Pt7Cu2 [P-31m], manganese on the copper site, sublattice concentration 1/6 by PBEsol => average DOS within approximately ±0.4 eV of the Fermi level 1.037 states/eV per atom, spin polarization around the Fermi energy 6.10 %, total magnetization of the cell 4.274 μB, maximum spin magnetic moment on a single atom 3.723 μB